First-principles data

* GeRhTi (P6_3/mmc, #194): OFR2 formation energy -0.74 eV per atom
* AgInCl4 (I-4), at 6 GPa: DFT-HSE06 (remark: doubtful: it relaxed to a cell whose proportions differ from the given one's by over 8%) volume 23.5 Å³ per atom
* CrMo2Os6Si3 (Immm, #71): PBEsol+DMFT largest lasting moment of a d shell in the paramagnet 0.555 μB, largest instantaneous moment of a d shell 1.902 μB, mass enhancement of the quasiparticles 1.145
* CdPbSe4Sn2 (P2/m, #10): MACE-MPA-0 (machine-learned potential) (remark: without LO-TO splitting) highest zone-center phonon 145 cm⁻¹
* ordered Hf0.5Zr0.5Au (Pmmm, #47): PET-OMAD-S (machine-learned potential) (remark: without LO-TO splitting) highest zone-center phonon 178 cm⁻¹
* AgCaMgSi2 (I-4m2, #119): mBEEF formation energy -0.34 eV per atom
* IGZO (R3m, #160), +0.75% [1-100] uniaxial strain: DFT-r2SCAN mean transverse strain -0.261 %
* Na2S3SeSnZn (Cm, #8): DFT-PBEsol transverse speed of sound in a polycrystal 1.478 km/s, elastic Debye temperature 169.6 K